Cu(111)/cubic ZnS(111)B interface, coincidence cell 4
functional: r2SCAN+rVV10
remark: this method failed a lab check: work of separation
work of separation: 1.45 J/m²

KF(100)/RbCl(100) interface
functional: r2SCAN+rVV10
work of separation: 0.224 J/m²
shortest distance across: 2.96 Å
interface dipole: -0.151 eV

AlP(110)/Sr₂Sn(100) interface, coincidence cell 2
functional: r2SCAN+rVV10
work of separation: 1.08 J/m²
shortest distance across: 2.67 Å
interface dipole: 2.32 eV

Co₂FeAl(111)/MgBr₂(0001) interface
functional: r2SCAN+rVV10
remark: this method failed a lab check: work of separation
work of separation: 0.450 J/m²

ZnTe(110)/PbBrF(001) interface
functional: r2SCAN+rVV10
work of separation: 0.231 J/m²
shortest distance across: 2.83 Å
interface dipole: -0.0720 eV

Cu₂CdSnS₄(001)/PtP₂(100) interface
functional: r2SCAN+rVV10
work of separation: 0.978 J/m²
shortest distance across: 2.24 Å
interface dipole: -0.275 eV

Pm-3m TaIr3(100) on I4/mmm NbPd3(001)
functional: r2SCAN+rVV10
work of separation: 7.05 J/m²
shortest distance across: 2.73 Å
contact potential: 0.244 eV

NbRuSb(110)/Y₃TaO₇(100) interface
functional: r2SCAN+rVV10
work of separation: 1.36 J/m²
shortest distance across: 1.93 Å
interface dipole: 2.16 eV

TiW(100) [bcc (100)]/CoSi₂(111) interface
functional: r2SCAN+rVV10
work of separation: 4.37 J/m²
shortest distance across: 2.48 Å
contact potential: -1.42 eV

Fd-3m NdMg2(111) on Pmc21 AlGaN2(010) [wurtzite (10-10)]
functional: r2SCAN+rVV10
remark: this method failed a lab check: work of separation
work of separation: 2.77 J/m²

BiOCl(001)/GaAs(110) interface
functional: r2SCAN+rVV10
work of separation: 0.272 J/m²
shortest distance across: 3.08 Å
interface dipole: 0.0728 eV

Zr₂InN(0001)/CaO(100) interface
functional: r2SCAN+rVV10
remark: this method failed a lab check: work of separation
work of separation: 0.812 J/m²

RbYS₂(0001)/PbBi₂S₄(100) interface
functional: r2SCAN+rVV10
work of separation: 0.676 J/m²
shortest distance across: 2.64 Å
interface dipole: -3.61 eV

AgYTe₂(100)/Ba₂CaWO₆(112) interface
functional: r2SCAN+rVV10
work of separation: 1.13 J/m²
shortest distance across: 2.15 Å
interface dipole: 2.70 eV

Fm-3m Au(110) on Fd-3m Gd2Ti2O7(110)
functional: r2SCAN+rVV10
remark: this method failed a lab check: work of separation
work of separation: 0.704 J/m²

P21/c HfO2(11-1) on C2/c Y2SiO5(10-1)
functional: r2SCAN+rVV10
work of separation: 1.65 J/m²
shortest distance across: 2.05 Å
interface dipole: 0.360 eV

Pm-3m SrMg(110) on F-43m ZnS(110)
functional: r2SCAN+rVV10
remark: this method failed a lab check: work of separation
work of separation: 1.17 J/m²

LiBr(100)/CuAlS₂(110) interface
functional: r2SCAN+rVV10
work of separation: 0.392 J/m²
shortest distance across: 2.40 Å
interface dipole: -1.23 eV

Ru(101̄0)/BiOCl(001) interface
functional: r2SCAN+rVV10
remark: this method failed a lab check: work of separation
work of separation: 0.759 J/m²

trigonal SiO₂(101̄0)/c-BN(110) interface
functional: r2SCAN+rVV10
work of separation: 2.05 J/m²
shortest distance across: 1.40 Å
interface dipole: 0.0617 eV

Fm-3m RbF(100) on R-3m LiCoO2(10-14)
functional: r2SCAN+rVV10
work of separation: 0.625 J/m²
shortest distance across: 2.04 Å
interface dipole: -2.70 eV

P4/nmm LaOBr(001) on P4/nmm BiOI(001)
functional: r2SCAN+rVV10
work of separation: 0.294 J/m²
shortest distance across: 3.94 Å
interface dipole: 0.246 eV

Cu(110)/TaN(101̄1) [P6̄2m] interface
functional: r2SCAN+rVV10
work of separation: 2.69 J/m²
shortest distance across: 1.87 Å
contact potential: 0.385 eV

MgO(100)/MgGeP₂(001) interface, coincidence cell 2
functional: r2SCAN+rVV10
work of separation: 0.380 J/m²
shortest distance across: 2.78 Å
interface dipole: -0.460 eV

P4/nmm LiOH(001) on Fm-3m BaO(100)
functional: r2SCAN+rVV10
work of separation: 0.654 J/m²
shortest distance across: 1.62 Å
interface dipole: -0.404 eV

RuO₂(100)/PtIn₂(110) interface
functional: r2SCAN+rVV10
work of separation: 1.70 J/m²
shortest distance across: 2.09 Å
contact potential: 1.31 eV

SrO(100)/LuNbO₄(010) interface
functional: r2SCAN+rVV10
work of separation: 0.855 J/m²
shortest distance across: 2.32 Å
interface dipole: -2.82 eV

Fm-3m NaI(100) on Pnma BaSi2O5(100)
functional: r2SCAN+rVV10
work of separation: 0.394 J/m²
shortest distance across: 2.34 Å
interface dipole: 2.62 eV

PbS(100)/CsF(100) interface
functional: r2SCAN+rVV10
work of separation: 0.400 J/m²
shortest distance across: 3.02 Å
interface dipole: 1.60 eV

Sr₄As₂O(101)/Sr₄P₂O(101) interface, coincidence cell 3
functional: r2SCAN+rVV10
work of separation: 1.55 J/m²
shortest distance across: 2.40 Å
interface dipole: 0.319 eV

Fm-3m TiN(100) on P63/mmc Os(10-10)
functional: r2SCAN+rVV10
work of separation: 3.14 J/m²
shortest distance across: 2.16 Å
contact potential: -2.42 eV

Ba₃SiO₅(001)/hexagonal CdSe(112̄0) interface
functional: r2SCAN+rVV10
work of separation: 0.823 J/m²
shortest distance across: 2.11 Å
interface dipole: -2.33 eV